r2SCAN+rVV10 predicts that Si$_{0.71}$B$_{0.24}$P$_{0.05}$O$_{1.91}$ glass (remark: a learned potential made the glass; the cells have voids) has a Cahill-Pohl minimum thermal conductivity at 300 K of 0.94 W/(m K), a Cahill-Pohl minimum thermal conductivity at high temperature of 1.1 W/(m K), a longitudinal speed of sound of 5.17 km/s and a transverse speed of sound of 3.10 km/s. r2SCAN+rVV10 predicts that amorphous Sn58In24Mg18 oxide (remark: a learned potential made the glass) has a Cahill-Pohl minimum thermal conductivity at 300 K of 0.99 W/(m K), a Cahill-Pohl minimum thermal conductivity at high temperature of 1.1 W/(m K), a longitudinal speed of sound of 5.41 km/s and a transverse speed of sound of 2.76 km/s.